{"compound": "Ru(CH3NC(CH3)NCH2)(Me-amd)(CO)2 adsorbed on Ru(10-15)", "system": "Me-amd: N,N'-dimethylacetamidinate", "method": "rev-vdW-DF2", "remark": "some starts fell apart, so it may be short-lived", "length of the longest Ru-N bond within the adsorbed species [Å]": 2.22, "length of the longest Ru-C bond within the adsorbed species [Å]": 2.04, "length of the longest C-O bond within the adsorbed species [Å]": 1.26}